O_i in amorphous InGaZnO4 generated with a cooling rate of 270 K/ps, at a site where it rests at charge 0 as a peroxide ion, with O bonded to Zn at 2.00 Å, In at 2.09 Å, and O bonded to In at 2.12 Å, Zn at 2.27 Å, Zn at 2.32 Å by r2SCAN (remark: a learned potential made the glass; not checked against measurements, and a related check on crystals missed; a single hole may be bound too weakly; one site in one model; includes a lasting rearrangement of the glass; the holes would rather be in the valence band) -> E_CBM - E(0/−1) 1.58 eV, E(0/−1) - E_VBM -0.46 eV